Computed values

Calculations on ordered HfSe₀.₄S₂.₆ in P2₁/m with r²SCAN yield a m_e* of 0.37 m₀.

With r²SCAN, we obtain for SrCu₂Si in P6₃/mmc a net spin moment of 0.00 μB/atom.

With r2SCAN+rVV10, for the best-conducting or the mean polarisation, we obtain for Li₄IrH₄ in I4/m a lowest plasmon energy (best-conducting or mean polarization) of 2.75 eV.

With r²SCAN, we obtain for RbCuTiTe₃ in Pnna (gap: HSE06, wavelength: 589, thickness: 50) a calculated Kane energy parameter of the lowest vertical band-to-band transition of 0.30 eV.

Calculations on CaPd₄In₃ in Im-3m (wavelength: 633, thickness: 10) with PBE, from the optical spectrum yield a ħω_p (Drude) of 6.64 eV.

With linear response in PBEsol, we obtain for CaZrAl₄ in R-3m a total EPC strength of 0.32.

Calculations on Cu2Hg2AsI3 in P-4m2 with a calculation of effective masses (r2SCAN on HSE06's structure, without spin-orbit coupling) yield a hole effective mass in the lightest direction of 1.14 m₀, an effective hole mass m_h* along the direction of largest mass of 1.20 m₀, a separation ΔE between the top valence band and the next lower band at the hole band edge of 0.07 eV, a minimum CB to CB+1 separation ΔE_min around the CBM of 2.15 eV, a smallest energy separation to the next band among states near the valence band maximum of 0.00 eV and a r2SCAN mean effective mass m* of the heavier carrier type of 1.18 m₀.

With r2SCAN+rVV10, we obtain for H₅O₂F in P2₁ a V/N of 9.2 Å^3/atom.